First-principles data

We ran r²SCAN + T-matrix and Boltzmann transport on a H_i center in beta-silicon carbide (defect charge -1, concentration 1e20 cm⁻³, carrier-phonon scattering not included) (remark: this method missed its lab check on dopants that give free carriers; the defect's scattering is probably a little low) and found that its mode-averaged phonon-defect scattering rate at ν = 2 THz is 0.064 ns⁻¹, its mode-averaged phonon-defect scattering rate at ν = 3 THz is 0.36 ns⁻¹, its mode-averaged phonon-defect scattering rate at ν = 4 THz is 1.4 ns⁻¹, its mode-averaged phonon-defect scattering rate at ν = 6 THz is 25 ns⁻¹, its mode-averaged phonon-defect scattering rate at ν = 8 THz is 130 ns⁻¹ and its mode-averaged phonon-defect scattering rate at ν = 12 THz is 45 ns⁻¹.

When a La_Ga center in β-gallium oxide (space group C2/m) (1 × 10²⁰ charge-neutral defects per cm³ on octahedral gallium sites) is calculated with r²SCAN + T-matrix and Boltzmann transport (remark: this method missed its lab check; the longest shear waves are probably too slow), the mode-averaged phonon-defect scattering rate at ν = 1 THz is 4.5 ns⁻¹.

When a Zn_Ga center in zinc-blende gallium arsenide (space group F-43m) (defect charge -1, concentration 1e20 cm⁻³, carrier-phonon scattering not included) is calculated with r²SCAN + T-matrix and Boltzmann transport (remark: this method missed its lab check on dopants that give free carriers; the defect's scattering is probably a little low; the change in the bonds probably reaches beyond the atoms calculated), the mode-averaged phonon-defect scattering rate at ν = 0.5 THz is 0.0030 ns⁻¹, the mode-averaged phonon-defect scattering rate at ν = 1 THz is 0.056 ns⁻¹, the mode-averaged phonon-defect scattering rate at ν = 1.5 THz is 0.51 ns⁻¹, the mode-averaged phonon-defect scattering rate at ν = 2 THz is 4.6 ns⁻¹, the mode-averaged phonon-defect scattering rate at ν = 3 THz is 10 ns⁻¹ and the mode-averaged phonon-defect scattering rate at ν = 4 THz is 0.54 ns⁻¹.

We ran PBEsol (partly with r²SCAN force constants) + T-matrix and Boltzmann transport on a C_i center in wurtzite aluminum nitride (defect charge -2, concentration 1e20 cm⁻³, carrier-phonon scattering not included) (remark: the same calculation in r2SCAN missed its lab check on dopants that give free carriers; the defect's scattering is probably a little low; from a small supercell, whose images affect the defect strongly) and found that its mode-averaged phonon-defect scattering rate at ν = 2 THz is 1.9 ns⁻¹, its mode-averaged phonon-defect scattering rate at ν = 3 THz is 12 ns⁻¹, its mode-averaged phonon-defect scattering rate at ν = 4 THz is 51 ns⁻¹, its mode-averaged phonon-defect scattering rate at ν = 6 THz is 200 ns⁻¹, its mode-averaged phonon-defect scattering rate at ν = 8 THz is 150 ns⁻¹ and its mode-averaged phonon-defect scattering rate at ν = 12 THz is 140 ns⁻¹.

We ran PBEsol (partly with r²SCAN force constants) + T-matrix and Boltzmann transport on a H_N center in zinc-blende boron nitride (charge state -2, off-site H (interstitial–vacancy-like), free-carrier scattering neglected, defect concentration 1×10²⁰ cm⁻³) (remark: the same calculation in r2SCAN missed its lab check on dopants that give free carriers; the defect's scattering is probably a little low; from a small supercell, whose images affect the defect strongly; rough, as a distortion around the defect is nearly unstable) and found that its mode-averaged phonon-defect scattering rate at ν = 3 THz is 0.61 ns⁻¹, its mode-averaged phonon-defect scattering rate at ν = 4 THz is 2.0 ns⁻¹, its mode-averaged phonon-defect scattering rate at ν = 6 THz is 12 ns⁻¹, its mode-averaged phonon-defect scattering rate at ν = 8 THz is 44 ns⁻¹, its mode-averaged phonon-defect scattering rate at ν = 12 THz is 170 ns⁻¹ and its mode-averaged phonon-defect scattering rate at ν = 16 THz is 150 ns⁻¹.

When vanadium at the Si position in zinc-blende GeSi (ordered approximant, q = -1 defect with 2 unpaired e⁻, 1E20 defects/cc, free-carrier scattering not included) is calculated with PBEsol (partly with r²SCAN force constants) + T-matrix and Boltzmann transport (remark: the same calculation in r2SCAN missed its lab check on dopants that give free carriers; leaves out scattering by the defect's spin or reorientation; from a small supercell, whose images affect the defect strongly; the real, disordered material conducts heat much less well), the mode-averaged phonon-defect scattering rate at ν = 0.5 THz is 0.046 ns⁻¹, the mode-averaged phonon-defect scattering rate at ν = 1 THz is 0.89 ns⁻¹, the mode-averaged phonon-defect scattering rate at ν = 1.5 THz is 7.4 ns⁻¹, the mode-averaged phonon-defect scattering rate at ν = 2 THz is 160 ns⁻¹, the mode-averaged phonon-defect scattering rate at ν = 3 THz is 92 ns⁻¹ and the mode-averaged phonon-defect scattering rate at ν = 4 THz is 75 ns⁻¹.

When a Cu_i center in cubic diamond (carbon) (defect charge +1, concentration 1e20 cm⁻³, carrier-phonon scattering not included) is calculated with PBEsol (partly with r²SCAN force constants) + T-matrix and Boltzmann transport (remark: the same calculation in r2SCAN missed its lab check on dopants that give free carriers; from a small supercell, whose images affect the defect strongly; rough, as a distortion around the defect is nearly unstable), the mode-averaged phonon-defect scattering rate at ν = 4 THz is 30 ns⁻¹, the mode-averaged phonon-defect scattering rate at ν = 6 THz is 27 ns⁻¹, the mode-averaged phonon-defect scattering rate at ν = 8 THz is 45 ns⁻¹, the mode-averaged phonon-defect scattering rate at ν = 12 THz is 180 ns⁻¹, the mode-averaged phonon-defect scattering rate at ν = 16 THz is 280 ns⁻¹ and the mode-averaged phonon-defect scattering rate at ν = 24 THz is 190 ns⁻¹.

We ran r²SCAN + T-matrix and Boltzmann transport on an Y_Ga center in zinc-blende gallium phosphide (space group F-43m) (neutral point defects, number density 1·10²⁰ cm⁻³) (remark: this method missed its lab check) and found that its mode-averaged phonon-defect scattering rate at ν = 0.5 THz is 0.060 ns⁻¹, its mode-averaged phonon-defect scattering rate at ν = 1 THz is 1.3 ns⁻¹, its mode-averaged phonon-defect scattering rate at ν = 1.5 THz is 20 ns⁻¹, its mode-averaged phonon-defect scattering rate at ν = 2 THz is 220 ns⁻¹ and its mode-averaged phonon-defect scattering rate at ν = 3 THz is 78 ns⁻¹.

When Cu substituting for B in cubic BAs (space group F-43m) (charge state -2, free-carrier scattering neglected, defect concentration 1 × 10²⁰ cm⁻³) is calculated with HSE06 (partly with r²SCAN force constants) + T-matrix and Boltzmann transport (remark: the same calculation in r2SCAN missed its lab check on dopants that give free carriers), the mode-averaged phonon-defect scattering rate at ν = 1.5 THz is 0.40 ns⁻¹, the mode-averaged phonon-defect scattering rate at ν = 2 THz is 1.7 ns⁻¹, the mode-averaged phonon-defect scattering rate at ν = 3 THz is 53 ns⁻¹, the mode-averaged phonon-defect scattering rate at ν = 4 THz is 110 ns⁻¹, the mode-averaged phonon-defect scattering rate at ν = 6 THz is 68 ns⁻¹ and the mode-averaged phonon-defect scattering rate at ν = 8 THz is 47 ns⁻¹.

We ran HSE06 (partly with r²SCAN force constants) + T-matrix and Boltzmann transport on a Ti_Mg center in rock-salt magnesium oxide (defect charge +2, concentration 1e20 cm⁻³, carrier-phonon scattering not included) (remark: the same calculation in r2SCAN missed its lab check on dopants that give free carriers; the defect's scattering is probably a little low) and found that its mode-averaged phonon-defect scattering rate at ν = 2 THz is 0.17 ns⁻¹, its mode-averaged phonon-defect scattering rate at ν = 3 THz is 0.92 ns⁻¹, its mode-averaged phonon-defect scattering rate at ν = 4 THz is 3.5 ns⁻¹, its mode-averaged phonon-defect scattering rate at ν = 6 THz is 100 ns⁻¹, its mode-averaged phonon-defect scattering rate at ν = 8 THz is 110 ns⁻¹ and its mode-averaged phonon-defect scattering rate at ν = 12 THz is 160 ns⁻¹.

We ran r²SCAN + T-matrix and Boltzmann transport on an Al_i center in germanium-I (defect charge +1, concentration 1e20 cm⁻³, carrier-phonon scattering not included) (remark: this method missed its lab check on dopants that give free carriers) and found that its mode-averaged phonon-defect scattering rate at ν = 0.5 THz is 0.026 ns⁻¹, its mode-averaged phonon-defect scattering rate at ν = 1 THz is 0.46 ns⁻¹, its mode-averaged phonon-defect scattering rate at ν = 1.5 THz is 5.5 ns⁻¹, its mode-averaged phonon-defect scattering rate at ν = 2 THz is 68 ns⁻¹, its mode-averaged phonon-defect scattering rate at ν = 3 THz is 42 ns⁻¹ and its mode-averaged phonon-defect scattering rate at ν = 4 THz is 170 ns⁻¹.

When Sn on Si's site in diamond cubic Si (space group Fd-3m) (neutral, 1e20 defects/cm³) is calculated with HSE06 (partly with r²SCAN force constants) + T-matrix and Boltzmann transport (remark: the same calculation in r2SCAN missed its lab check), the mode-averaged phonon-defect scattering rate at ν = 1 THz is 0.35 ns⁻¹, the mode-averaged phonon-defect scattering rate at ν = 1.5 THz is 2.8 ns⁻¹, the mode-averaged phonon-defect scattering rate at ν = 2 THz is 21 ns⁻¹, the mode-averaged phonon-defect scattering rate at ν = 3 THz is 220 ns⁻¹, the mode-averaged phonon-defect scattering rate at ν = 4 THz is 83 ns⁻¹ and the mode-averaged phonon-defect scattering rate at ν = 6 THz is 74 ns⁻¹.

When a Li_In center in ZnInGaO4 (indium gallium zinc oxide) (space group R3m) (ordered structure, -2 charge state, defect concentration 1×10²⁰ cm⁻³, electron-phonon scattering neglected) is calculated with r²SCAN + T-matrix and Boltzmann transport (remark: this method missed its lab check on dopants that give free carriers; the defect's scattering is probably a little low; the real, disordered material conducts heat much less well; rough, as an atom is too loosely held to be harmonic), the mode-averaged phonon-defect scattering rate at ν = 0.5 THz is 0.086 ns⁻¹, the mode-averaged phonon-defect scattering rate at ν = 1 THz is 1.2 ns⁻¹, the mode-averaged phonon-defect scattering rate at ν = 1.5 THz is 5.2 ns⁻¹, the mode-averaged phonon-defect scattering rate at ν = 2 THz is 12 ns⁻¹, the mode-averaged phonon-defect scattering rate at ν = 3 THz is 65 ns⁻¹ and the mode-averaged phonon-defect scattering rate at ν = 4 THz is 89 ns⁻¹.